{"formula": "an O vacancy near the interface of Al2O3 on As-terminated In0.5Ga0.5As(001)", "case": "4.1 Å into the amorphous Al2O3 from interface 1, the upper As-terminated (001) face of In0.5Ga0.5As against Al2O3, at a site bonded to 3 Al", "xc": "HSE06 hybrid DFT", "remark": "one site in one model; shallow levels aren't counted", "stable charge across the gap of In0.5Ga0.5As [e]": 0.00}